A nearest-neighbor Na_Zn–N_O pair in OZn (charge -1, spin 1/2, about C3v symmetry, nucleus: Zn with 1 N at 1.93 Å and 3 O at 1.98 to 2.01 Å, 1.93 Å from the atom with the most spin, mean of 3 alike) was studied in HSE06 hybrid DFT (remark: the isotropic part lacks core polarization), where its ⁶⁷Zn HFC tensor eigenvalue of least magnitude equals -24.5 MHz, its principal component of A(⁶⁷Zn) with the second-largest absolute value equals -26.1 MHz and its principal component of A(⁶⁷Zn) with the largest absolute value equals -31.8 MHz. A nearest-neighbor Zn_Sn–N_O pair in rutile O₂Sn [P4₂/mnm] (charge -2, spin 1/2, about C2v symmetry, nucleus: Zn with 1 N at 2.06 Å and 5 O at 2.06 to 2.14 Å, part of the defect, 2.06 Å from the atom with the most spin) was studied in HSE06 hybrid DFT (remark: the isotropic part lacks core polarization), where its ⁶⁷Zn HFC tensor eigenvalue of least magnitude equals -17.7 MHz, its principal component of A(⁶⁷Zn) with the second-largest absolute value equals -18.4 MHz and its principal component of A(⁶⁷Zn) with the largest absolute value equals -20.2 MHz. A nearest-neighbor Zn_Ga–W_In pair in GaInO₄Zn [P2/m] (Ga and Zn ordered in rows, charge 0, spin 1, on the In site with 6 O at a mean 2.19 Å, about Cs symmetry, nucleus: Zn with 4 O at 1.97 to 2.07 Å, part of the defect, 3.62 Å from the atom with the most spin) was studied in HSE06 hybrid DFT (remark: sensitive to the k-mesh; the isotropic part lacks core polarization), where its ⁶⁷Zn HFC tensor eigenvalue of least magnitude equals 1.86 MHz, its principal component of A(⁶⁷Zn) with the second-largest absolute value equals 1.91 MHz and its principal component of A(⁶⁷Zn) with the largest absolute value equals 2.33 MHz.